{"compound": "a-InGaZnO₄ (low density, 5.53 g/cc)", "system": "Ga atom (bonded to 4 O; 3.72 Å from the defect) at interstitial H (charge -1; as H on metal; nearest metals In at 1.9 Å, In at 2.0 Å, Zn at 2.2 Å, Ga at 3.2 Å and Zn at 3.3 Å)", "method": "r2SCAN", "remark": "such values missed their lab check; a learned potential made the glass; usually not the lowest form at this charge", "⁷¹Ga C_Q [MHz]": -20.5, "quadrupolar asymmetry parameter η_Q": 0.89}
{"compound": "amorphous In-Ga oxide (In:Ga = 1:2)", "system": "Ga atom (bonded to 6 O; 2.85 Å from the defect) at interstitial H (charge +1; as a hydroxyl; nearest metals Ga at 2.3 Å, In at 2.5 Å, In at 2.5 Å, Ga at 2.7 Å and Ga at 2.9 Å)", "method": "r2SCAN", "remark": "such values missed their lab check; a learned potential made the glass", "⁷¹Ga C_Q [MHz]": 15.9, "quadrupolar asymmetry parameter η_Q": 0.37}